Simulation summary

bare Mo(110), reaction Mo(C6H6)2 → C12H11Mo* + H* (by C-H scission) at a full inhibitor layer of acetic acid (bound by AcOH → C2H3O* + O* + ½ H2; 3.9 per nm²), 1.54 nm² cell by r²SCAN+rVV10 → transition-state Bader charge of the reacting Mo atom 0.54 e, transition-state Bader charge of the reacting C atom -0.38 e, transition-state Bader charge of the reacting H atom -0.18 e